DFT results

[DFT-r2SCAN] AgRu₂P₄O₁₄ in P-1, triclinic: lattice vibrational free energy at 50 K = 91 meV per atom, lattice vibrational free energy at 100 K = 89 meV per atom, lattice vibrational free energy at 200 K = 81 meV per atom, lattice vibrational free energy at 298 K = 66 meV per atom, lattice vibrational free energy at 600 K = -9 meV per atom, lattice vibrational free energy at 1000 K = -161 meV per atom
[DFT-r2SCAN] BaVN2 in Cmce, at 300 K: median phonon group velocity (heat-carrying modes, minimum-κ direction) = 1.9 km/s, median phonon scattering time for heat-carrying modes in the direction of poorest heat conduction = 9.9 ps
[HSE06 with spin–orbit coupling] MgHgS2 in P-4m2, holes: thermoelectric power at room temperature and a carrier density of 1e+18 cm⁻³ = 570 μV/K, thermoelectric power at room temperature and a carrier density of 1e+19 cm⁻³ = 374 μV/K, thermoelectric power at room temperature and a carrier density of 1e+20 cm⁻³ = 191 μV/K, thermoelectric power at room temperature and a carrier density of 1e+21 cm⁻³ = 74 μV/K
[DFT-r2SCAN] MnAu2Zn in Fm-3m: unsigned on-site spin magnetic moment (Mn, w/ SOC) = 4.16 Bohr magnetons, total spin moment M_spin with spin–orbit coupling (SOC) = 4.27 μB per formula unit
[DFT-r2SCAN] CuEuSeF in P4/nmm, tetragonal: formation enthalpy = -2.20 eV atom⁻¹
[r2SCAN+rVV10] CuAu-ordered copper aluminum selenide in P-4m2, tetragonal: per cent change in a-axis length for a unit-cell volume change of 1 per cent = 0.08, axial strain εc (%) at a volume strain of 1% = 0.84
[r2SCAN with spin–orbit coupling] half-Heusler SnAuHo, free holes (remark: The undoped crystal's own electrons and holes change the coefficient by 10 μV/K or more up to 10²⁰ per cm³ at 300 K, up to 10²⁰ at 600 K and up to 10²⁰ at 900 K, and the second set's often at heavier doping and lower temperature too. Those values, of which some even have their sign reversed, hang on the overlap, and on giving electrons and holes the same relaxation time. r2SCAN can close a real gap. In the DFT code and without spin-orbit coupling, HSE06 gives these bands a gap of 0.21 eV): thermoelectric power at 600 K and a carrier density of 1e+18 cm⁻³ = -40 μV/K, thermoelectric power at 600 K and a carrier density of 1e+19 cm⁻³ = -32 μV/K, thermoelectric power at 600 K and a carrier density of 1e+20 cm⁻³ = 45 μV/K, thermoelectric power at 600 K and a carrier density of 1e+21 cm⁻³ = 47 μV/K
[DFT-r2SCAN] AuNi₃YB in P6/mmm, hexagonal: lattice vibrational free energy at 50 K = 42 meV per atom, lattice vibrational free energy at 100 K = 39 meV per atom, lattice vibrational free energy at 200 K = 23 meV per atom, lattice vibrational free energy at 298 K = -3 meV per atom, lattice vibrational free energy at 600 K = -123 meV per atom, lattice vibrational free energy at 1000 K = -340 meV per atom
[DFT-r2SCAN] α-mercury(II) sulfide: Frohlich parameter (hole) = 2.4, electron Fröhlich coupling constant = 1.6
[r2SCAN and HSE06] Ba2Fe2OS2F2 in I4/mmm: ωLO,max = 475 cm⁻¹
[DFT-r2SCAN] GdSrF₅ in C2/c, monoclinic (remark: has imaginary modes; without LO-TO splitting): highest phonon wavenumber at q = 0 (without LO–TO splitting) = 454 cm⁻¹
[r2SCAN with spin–orbit coupling] diindium trisulfide (In₂S₃) in I4₁/amd, tetragonal, n-type carriers: maximum PF/τ at room temperature = 1.7 ×10¹⁰ W/(m K² s), maximum PF/τ at 600 K = 4.6 ×10¹⁰ W/(m K² s), maximum PF/τ at 900 K = 8.8 ×10¹⁰ W/(m K² s)